Calculated properties

With WC, we obtain for alpha-Ta2C in P-3m1 (-2% biaxial strain in the (0001) plane) (remark: doubtful) an average electron speed at the Fermi level of 3.892 10⁵ m/s.

With PBE+D3(BJ), we obtain for cubic GaP (+3% shear strain between [110] and [001]) a computed minimum direct band gap of 1.734 eV. When unstrained GaP (zincblende, F-43m) is measured, the smallest direct gap is 2.8 eV (Γ15v to Γ1c).

With GGA-PBEsol, we obtain for SnSi2Ge3 in P3m1 (-1.5% uniaxial strain along [1-100]) an average DOS within approximately ±0.2 eV of the Fermi level of 0.028 states/eV per atom, a strain energy per atom of 1.916 meV per atom and a uniaxial normal stress (compression negative) of -1.680 GPa.

Calculations on tetragonal NiCuAl2 in P4mm, tetragonal with DFT-LDA yield a computed energy band gap of 0.0 eV.

Calculations on orthorhombic KGe3P3 in Pmc2_1, orthorhombic (-1.2% biaxial strain in the (001) plane) with GGA-PBE yield a computed energy band gap of 1.0 eV.

With GGA-PBE, we obtain for monoclinic KHAs2O6 in P2_1/c, monoclinic (+1.2% biaxial strain in the (100) plane) a cell parameter a of 6.150 Å, a b lattice parameter of 9.942 Å, a cell length c of 9.469 Å, a crystal density of 3.295 g/cc, an average nearest-neighbor distance of 1.706 Å and a d_min(O–first shell) of 1.010 Å.

With r2SCAN meta-GGA, we obtain for monoclinic SnSiO4 in P2, monoclinic an electron band mass of 0.47 mₑ.

Calculations on tetragonal AlB3N4 in P-4m2, tetragonal (+3% biaxial strain in the (110) plane) with r2SCAN meta-GGA yield an electron band mass of 0.47 mₑ.

Calculations on orthorhombic GaB5As6 in Pmm2, orthorhombic (-1% uniaxial strain along [001]) with r2SCAN meta-GGA yield a strain energy per atom of 1.059 meV per atom and a uniaxial normal stress (compression negative) of -2.169 GPa.

Calculations on LiI in P63mc with GGA-PBE yield a total (electronic + ionic) dielectric constant of 5. In the lab, LiI (Fm-3m) shows a static permittivity of 16.85.

With HSE06@PBE, we obtain for monoclinic Ge8SSe4Te3 in Pm, monoclinic a computed energy band gap of 0.9 eV.

With GGA-PBE, we obtain for tetragonal Co2ZrSi6 in I4/mmm, tetragonal an average DOS within approximately ±0.2 eV of the Fermi level of 0.456 states/eV per atom.